{"compound": "AuNi3", "space_group": "I4/mmm", "system": "fixed Ni3Cu cell", "method": "HSE12s", "theoretical band gap [eV]": 0.00}
{"compound": "RhNb8", "space_group": "Fmmm", "method": "HSE06", "theoretical band gap [eV]": 0.00}
{"compound": "Pt2NiZn", "space_group": "I4/mmm", "system": "spins ferromagnetic", "method": "HSE06", "theoretical band gap [eV]": 0.00}
{"compound": "PdMnN2", "space_group": "I-42d", "system": "-3.6% strain applied along the [100] axis", "method": "LAK", "theoretical band gap [eV]": 0.00}
{"compound": "Pd8Mn", "space_group": "I4/mmm", "system": "alternating spin-up and spin-down (101) planes", "method": "HSE12s", "theoretical band gap [eV]": 0.00}
{"compound": "Ba3La3LuO9", "space_group": "R3", "method": "HSE12", "theoretical band gap [eV]": 4.92}
{"compound": "CuSiS2Se", "space_group": "C2/m", "method": "HSE12s", "theoretical band gap [eV]": 0.00}
{"compound": "GaCuMg4", "space_group": "I422", "system": "under 2 GPa", "method": "SCAN", "theoretical band gap [eV]": 0.00}
{"compound": "Re2Ba6N6O", "space_group": "R-3", "system": "(0001) plane strained biaxially by +1.6%, remaining dimensions unchanged", "method": "SOGGA", "theoretical band gap [eV]": 0.00}
{"compound": "MnRb2Cl6", "space_group": "Fm-3m", "system": "up-up-down-down spin configuration", "method": "HSE06", "theoretical band gap [eV]": 2.28}
{"compound": "Cd2Sn3S5", "space_group": "R3m", "method": "HSE06", "theoretical band gap [eV]": 1.18}
{"compound": "Na2AlNiO4", "space_group": "P2/m", "system": "at 2 GPa", "method": "HSE06", "remark": "not the ground state", "theoretical band gap [eV]": 1.41}